First-principles data

a single Mo adatom on W(110) with Ta in a quarter of its top layer
functional: transition-state theory on PBEsol with r²SCAN+rVV10's prefactor
remark: not checked against measurements; the added element's arrangement is assumed
surface-diffusion hop rate per path, lowest-barrier direction, 25 °C: 1.6e-11 s⁻¹
surface-diffusion hop rate per path, lowest-barrier direction, 100 °C: 7.5e-07 s⁻¹
surface-diffusion hop rate per path, lowest-barrier direction, 250 °C: 0.16 s⁻¹
surface-diffusion hop rate per path, lowest-barrier direction, 400 °C: 140 s⁻¹

isolated Rh adatom on Rh(111) with 0.25 ML of Pb substituted into the surface layer
functional: transition-state theory on PBEsol
remark: not checked against measurements; the added element's arrangement is assumed
surface-diffusion hop rate per path, lowest-barrier direction, 25 °C: 52 s⁻¹
surface-diffusion hop rate per path, lowest-barrier direction, 100 °C: 5900 s⁻¹
surface-diffusion hop rate per path, lowest-barrier direction, 250 °C: 1.3e+06 s⁻¹
surface-diffusion hop rate per path, lowest-barrier direction, 400 °C: 2.6e+07 s⁻¹

single Ti adatom on a pseudomorphic monolayer Ti film on Ta(110)
functional: transition-state theory on PBEsol
remark: not checked against measurements; functionals disagree on its spin; the added element's arrangement is assumed; only a scale, as the barrier is under 3 kT
surface-diffusion hop rate per path, lowest-barrier direction, 250 °C: 1.6e+11 s⁻¹
surface-diffusion hop rate per path, lowest-barrier direction, 400 °C: 2.9e+11 s⁻¹

W monomer on Ir(100)
functional: transition-state theory on RPBE with r²SCAN+rVV10's prefactor
remark: the same calculation in r2SCAN+rVV10 missed its lab check on barriers
surface-diffusion hop rate per path, lowest-barrier direction, 25 °C: 4.5e-15 s⁻¹
surface-diffusion hop rate per path, lowest-barrier direction, 100 °C: 1.1e-09 s⁻¹
surface-diffusion hop rate per path, lowest-barrier direction, 250 °C: 0.0014 s⁻¹
surface-diffusion hop rate per path, lowest-barrier direction, 400 °C: 3.4 s⁻¹

a single Rh adatom on bare α-Al2O3(0001)
functional: transition-state theory on rev-vdW-DF2 with r²SCAN+rVV10's prefactor
remark: the same calculation in r2SCAN+rVV10 missed its lab check on barriers
surface-diffusion hop rate per path, lowest-barrier direction, 25 °C: 160000 s⁻¹
surface-diffusion hop rate per path, lowest-barrier direction, 100 °C: 4.4e+06 s⁻¹
surface-diffusion hop rate per path, lowest-barrier direction, 250 °C: 1.9e+08 s⁻¹
surface-diffusion hop rate per path, lowest-barrier direction, 400 °C: 1.6e+09 s⁻¹

Sb monomer on Mo(110)
functional: transition-state theory on PBEsol with r²SCAN+rVV10's prefactor
remark: the same calculation in r2SCAN+rVV10 missed its lab check on barriers
surface-diffusion hop rate per path, lowest-barrier direction, 25 °C: 180 s⁻¹
surface-diffusion hop rate per path, lowest-barrier direction, 100 °C: 18000 s⁻¹
surface-diffusion hop rate per path, lowest-barrier direction, 250 °C: 3.7e+06 s⁻¹
surface-diffusion hop rate per path, lowest-barrier direction, 400 °C: 6.9e+07 s⁻¹

single Zr_ad on bare, dimerized Si(100) (buckled, p(2×2))
functional: transition-state theory on rev-vdW-DF2
remark: the same calculation in r2SCAN+rVV10 missed its lab check on barriers; assumes that the spin changes freely along the path; the prefactor is assumed, and may be tenfold off
surface-diffusion hop rate per path, lowest-barrier direction, 25 °C: 3.9e-19 s⁻¹
surface-diffusion hop rate per path, lowest-barrier direction, 100 °C: 9.1e-13 s⁻¹
surface-diffusion hop rate per path, lowest-barrier direction, 250 °C: 1.8e-05 s⁻¹
surface-diffusion hop rate per path, lowest-barrier direction, 400 °C: 0.21 s⁻¹

lone W atom adsorbed on Cu(111) with both in-plane lattice constants expanded by 3%
functional: transition-state theory on r²SCAN+rVV10
remark: not checked against measurements; only a scale, as the barrier is under 3 kT
surface-diffusion hop rate per path, lowest-barrier direction, 25 °C: 7.4e+11 s⁻¹
surface-diffusion hop rate per path, lowest-barrier direction, 100 °C: 8.5e+11 s⁻¹
surface-diffusion hop rate per path, lowest-barrier direction, 250 °C: 1e+12 s⁻¹
surface-diffusion hop rate per path, lowest-barrier direction, 400 °C: 1.1e+12 s⁻¹

Co monomer on Au(111)
functional: transition-state theory on PBEsol with r²SCAN+rVV10's prefactor
remark: the same calculation in r2SCAN+rVV10 missed its lab check on barriers; only a scale, as the barrier is under 3 kT
surface-diffusion hop rate per path, lowest-barrier direction, 250 °C: 2.3e+11 s⁻¹
surface-diffusion hop rate per path, lowest-barrier direction, 400 °C: 4e+11 s⁻¹

individual Ni atom on an uncovered TiN(100) substrate
functional: transition-state theory on RPBE with r²SCAN+rVV10's prefactor
remark: the same calculation in r2SCAN+rVV10 missed its lab check on barriers; the program warned about an electronic state
surface-diffusion hop rate per path, lowest-barrier direction, 25 °C: 130000 s⁻¹
surface-diffusion hop rate per path, lowest-barrier direction, 100 °C: 3.2e+06 s⁻¹
surface-diffusion hop rate per path, lowest-barrier direction, 250 °C: 1.3e+08 s⁻¹
surface-diffusion hop rate per path, lowest-barrier direction, 400 °C: 1e+09 s⁻¹

Al monomer on Ru(0001)
functional: transition-state theory on PBEsol with r²SCAN+rVV10's prefactor
remark: the same calculation in r2SCAN+rVV10 missed its lab check on barriers
surface-diffusion hop rate per path, lowest-barrier direction, 25 °C: 3.5e+09 s⁻¹
surface-diffusion hop rate per path, lowest-barrier direction, 100 °C: 1.4e+10 s⁻¹
surface-diffusion hop rate per path, lowest-barrier direction, 250 °C: 7.1e+10 s⁻¹
surface-diffusion hop rate per path, lowest-barrier direction, 400 °C: 1.7e+11 s⁻¹

P monomer on Ni(111)
functional: transition-state theory on RPBE
remark: the same calculation in r2SCAN+rVV10 missed its lab check on barriers; only a scale, as the barrier is under 3 kT
surface-diffusion hop rate per path, lowest-barrier direction, 400 °C: 3.1e+11 s⁻¹